Computed values

formula, symmetry, case, functional, result
4H-SiC, P63mc, "Cl on C's site next to N on C's site, 4H polytype, charge -1, spin 1/2, on the hexagonal site of C and the hexagonal site of C, about C1 symmetry", r²SCAN on HSE06 geometries, net unpaired spin on all carbon atoms combined 0.30 electrons; net unpaired spin on all chlorine atoms combined 0.02 electrons; net unpaired spin on all nitrogen atoms combined 0.00 electrons; net unpaired spin on all silicon atoms combined 0.68 electrons
C, Fd-3m, "Cd on C's site, charge 0, spin 1, about C3v symmetry", PBEsol on HSE06 geometries, net unpaired spin on all carbon atoms combined 1.77 electrons; net unpaired spin on all cadmium atoms combined 0.23 electrons